Calculated properties

Crystal, System, Method, Volume [Å³/atom]
D022 niobium trialuminide, ε_biax = +1% in the (110) plane, DFT-HSE06, 16.0